Calculated properties

At the PBEsol level, a neutral Ge-on-Si antisite defect (site 2 of 10) in Sn3GeSi10 (Cm, #8) (42-atom simulation cell, with respect to the elemental phases) shows a defect formation energy of -0.1 eV.
According to r2SCAN, a sheet of ZrMoTe4 (Cm) (1 layer) (remark: doubtful: the average over energy may be far from the value at the Fermi level itself, and can even change the other way) has a density of states within about 0.2 eV of the Fermi energy of 0.644 states/eV per atom.